At the r²SCAN level, Ca8Ni2Ag (P-1) shows a rigidity modulus of 11.6 GPa, a Young's modulus of 30.1 GPa, a lateral contraction ratio ν of 0.30, a density ρ of 2.61 g/cm^3, a bulk modulus B of 24.7 GPa and an AU of 1.2.
At the r²SCAN level, LaIrIn₄ (Pmma) shows a theoretical energy gap including spin-orbit interaction of 0.00 eV.
At the r²SCAN level, Y₂TiRuSi₂ (P4̄m2) shows a first-neighbor distance r(Ru–Si) of 2.57 Å, a first-neighbor distance r(Ti–Si) of 2.57 Å and a first-neighbor distance r(Y–Si) of 2.94 Å.
At the r2SCAN+U level, Ni₂(SeO₃)F₂ (Pnma) shows an occupation n_2p per F atom of 5.7 and a DOS-weighted average of E − E_VBM over occupied F 2p states of -3.91 eV.